Computed values

Na2TaNbO6 (space group P4/m) was studied in HSE06@PBE, where its computed electronic band gap equals 3.8 eV.